{"compound": "LiNi(SeO4)2", "space_group": "P-1", "method": "r²SCAN", "density ρ [g cm⁻³]": 4.22, "E_compound − E_competing phases [meV per atom]": 55, "cohesive energy per atom [eV per atom]": 3.77}
{"compound": "tungsten cobalt phosphide W₆CoP₂", "space_group": "P-4m2", "method": "r²SCAN", "density ρ [g cm⁻³]": 15.49, "E_compound − E_competing phases [meV per atom]": 32, "cohesive energy per atom [eV per atom]": 6.77, "DOS at EF [per eV per atom]": 0.49}